Computed values

Within r²SCAN, Au₄ScV (No. 123) is found to have a mean atoms-in-molecules (AIM) basin volume for Sc of 10.1 Å³, a mean atoms-in-molecules (AIM) basin volume for V of 10.9 Å³ and a mean atoms-in-molecules (AIM) basin volume for Au of 21.0 Å³.